First-principles data

Calculations on monoclinic C₃H₁₀NO₅P in P2₁/c with r2SCAN+rVV10 yield an average QTAIM atomic volume of C of 7.4 Å3, an average QTAIM atomic volume of H of 4.0 Å3, an average QTAIM atomic volume of P of 4.5 Å3, an average QTAIM atomic volume of O of 18.0 Å3 and an average QTAIM atomic volume of N of 12.8 Å3. Calculations on TaCr2B6 in P6/mmm with r2SCAN yield an average QTAIM atomic volume of Ta of 11.0 Å3, an average QTAIM atomic volume of Cr of 8.6 Å3 and an average QTAIM atomic volume of B of 7.8 Å3. Calculations on monoclinic Zr₂IrSi₂ in C2/m with r2SCAN yield an average QTAIM atomic volume of Zr of 14.6 Å3, an average QTAIM atomic volume of Ir of 22.2 Å3 and an average QTAIM atomic volume of Si of 16.6 Å3. With r2SCAN, we obtain for orthorhombic Ca₂Pt₃Al₉ in Cmcm an average QTAIM atomic volume of Ca of 13.0 Å3, an average QTAIM atomic volume of Pt of 38.6 Å3 and an average QTAIM atomic volume of Al of 10.6 Å3. With r2SCAN, we obtain for rhombohedral Y₂Rh₃Au in R3̄m an average QTAIM atomic volume of Y of 15.0 Å3, an average QTAIM atomic volume of Rh of 19.5 Å3 and an average QTAIM atomic volume of Au of 21.1 Å3. Calculations on tetragonal CsK₂Ga₉ in I4̄m2 with r2SCAN yield an average QTAIM atomic volume of Cs of 33.9 Å3, an average QTAIM atomic volume of K of 22.0 Å3 and an average QTAIM atomic volume of Ga of 24.1 Å3. Calculations on tetragonal YPd₅Ag₂ in I4/mmm with r2SCAN yield an average QTAIM atomic volume of Y of 13.1 Å3, an average QTAIM atomic volume of Pd of 17.6 Å3 and an average QTAIM atomic volume of Ag of 15.9 Å3. With r2SCAN, we obtain for tetragonal Tm₂Au₂Sn in P4₂/mnm an average QTAIM atomic volume of Tm of 15.3 Å3, an average QTAIM atomic volume of Au of 26.2 Å3 and an average QTAIM atomic volume of Sn of 28.3 Å3. Calculations on La2Mo3O12 in C2/c with r2SCAN yield an average QTAIM atomic volume of La of 18.1 Å3, an average QTAIM atomic volume of Mo of 10.1 Å3 and an average QTAIM atomic volume of O of 15.6 Å3. With r2SCAN+U, we obtain for trigonal KCaNpBr₆ in P3̄1c an average QTAIM atomic volume of K of 23.4 Å3, an average QTAIM atomic volume of Ca of 13.8 Å3, an average QTAIM atomic volume of Np of 22.4 Å3 and an average QTAIM atomic volume of Br of 45.2 Å3. Calculations on monoclinic Yb₂Cu(BO₃)₂ in C2/m with r2SCAN yield an average QTAIM atomic volume of Yb of 13.4 Å3, an average QTAIM atomic volume of Cu of 11.4 Å3, an average QTAIM atomic volume of B of 1.5 Å3 and an average QTAIM atomic volume of O of 12.8 Å3. Calculations on monoclinic Sc₃Se₄ in C2/m with r2SCAN yield an average QTAIM atomic volume of Sc of 10.9 Å3 and an average QTAIM atomic volume of Se of 31.9 Å3. With r2SCAN+rVV10, we obtain for tetragonal Rb₄Mg₃Br₁₀ in I4/mmm an average QTAIM atomic volume of Rb of 29.0 Å3, an average QTAIM atomic volume of Mg of 5.8 Å3 and an average QTAIM atomic volume of Br of 38.9 Å3. With r2SCAN, we obtain for La2Y2Ge2N in I4/mmm an average QTAIM atomic volume of La of 26.2 Å3, an average QTAIM atomic volume of Y of 15.2 Å3, an average QTAIM atomic volume of Ge of 38.2 Å3 and an average QTAIM atomic volume of N of 15.2 Å3. Calculations on orthorhombic Pt₂TiGa in Pmmn with r2SCAN yield an average QTAIM atomic volume of Pt of 19.5 Å3, an average QTAIM atomic volume of Ti of 9.1 Å3 and an average QTAIM atomic volume of Ga of 12.0 Å3. With r2SCAN, we obtain for LaTeF in P63/mmc an average QTAIM atomic volume of La of 20.7 Å3, an average QTAIM atomic volume of Te of 39.7 Å3 and an average QTAIM atomic volume of F of 12.6 Å3. With r2SCAN+rVV10, we obtain for CeNdGeCl2 in P3m1 an average QTAIM atomic volume of Ce of 22.3 Å3, an average QTAIM atomic volume of Nd of 21.2 Å3, an average QTAIM atomic volume of Ge of 35.0 Å3 and an average QTAIM atomic volume of Cl of 31.6 Å3. With r2SCAN, we obtain for tetragonal CaCuAgGe₂ in I4̄m2 an average QTAIM atomic volume of Ca of 14.1 Å3, an average QTAIM atomic volume of Cu of 15.9 Å3, an average QTAIM atomic volume of Ag of 20.3 Å3 and an average QTAIM atomic volume of Ge of 22.0 Å3. With r2SCAN, we obtain for orthorhombic MgIrB₄ in Pbam an average QTAIM atomic volume of Mg of 5.2 Å3, an average QTAIM atomic volume of Ir of 16.8 Å3 and an average QTAIM atomic volume of B of 8.7 Å3. Calculations on MgPd9In2 in P4/mmm with r2SCAN yield an average QTAIM atomic volume of Mg of 5.4 Å3, an average QTAIM atomic volume of Pd of 17.1 Å3 and an average QTAIM atomic volume of In of 14.5 Å3. With r2SCAN, we obtain for orthorhombic UReB₄ in Pbam an average QTAIM atomic volume of U of 16.6 Å3, an average QTAIM atomic volume of Re of 14.0 Å3 and an average QTAIM atomic volume of B of 7.8 Å3. Calculations on tetragonal Sc₃CuAg₂ in P4/mmm with r2SCAN yield an average QTAIM atomic volume of Sc of 12.0 Å3, an average QTAIM atomic volume of Cu of 23.4 Å3 and an average QTAIM atomic volume of Ag of 27.1 Å3. With r2SCAN+U, we obtain for cubic Fr₂CoF₆ in Fm3̄m an average QTAIM atomic volume of Fr of 39.3 Å3, an average QTAIM atomic volume of Co of 6.1 Å3 and an average QTAIM atomic volume of F of 15.2 Å3. Calculations on monoclinic PbBeSi₂O₆ in C2/c with r2SCAN yield an average QTAIM atomic volume of Pb of 23.5 Å3, an average QTAIM atomic volume of Be of 1.3 Å3, an average QTAIM atomic volume of Si of 2.8 Å3 and an average QTAIM atomic volume of O of 15.8 Å3. With r2SCAN, we obtain for monoclinic CePt₂In₂ in P2₁/m an average QTAIM atomic volume of Ce of 20.1 Å3, an average QTAIM atomic volume of Pt of 24.0 Å3 and an average QTAIM atomic volume of In of 18.8 Å3. Calculations on hexagonal GdAgSi in P6̄2m with r2SCAN yield an average QTAIM atomic volume of Gd of 17.9 Å3, an average QTAIM atomic volume of Ag of 20.7 Å3 and an average QTAIM atomic volume of Si of 22.7 Å3. With r2SCAN, we obtain for tetragonal Sc₃AgC in I4/mcm an average QTAIM atomic volume of Sc of 12.0 Å3, an average QTAIM atomic volume of Ag of 36.7 Å3 and an average QTAIM atomic volume of C of 18.5 Å3. Calculations on tetragonal Hf₃Ru₂Ag in P4/mmm with r2SCAN yield an average QTAIM atomic volume of Hf of 13.8 Å3, an average QTAIM atomic volume of Ru of 21.5 Å3 and an average QTAIM atomic volume of Ag of 22.3 Å3. With r2SCAN, we obtain for monoclinic CaLa₂Ni₄In₂ in C2/m an average QTAIM atomic volume of Ca of 15.2 Å3, an average QTAIM atomic volume of La of 23.8 Å3, an average QTAIM atomic volume of Ni of 19.5 Å3 and an average QTAIM atomic volume of In of 24.9 Å3. With r2SCAN, we obtain for YBiO2S in P21/m an average QTAIM atomic volume of Y of 13.3 Å3, an average QTAIM atomic volume of Bi of 20.7 Å3, an average QTAIM atomic volume of O of 13.4 Å3 and an average QTAIM atomic volume of S of 31.2 Å3. Calculations on tetragonal ScCuAu₄ in P4/mmm with r2SCAN yield an average QTAIM atomic volume of Sc of 10.1 Å3, an average QTAIM atomic volume of Cu of 11.8 Å3 and an average QTAIM atomic volume of Au of 20.2 Å3. With r2SCAN, we obtain for beta-Ta₂H in C222 an average QTAIM atomic volume of Ta of 17.1 Å3 and an average QTAIM atomic volume of H of 4.5 Å3.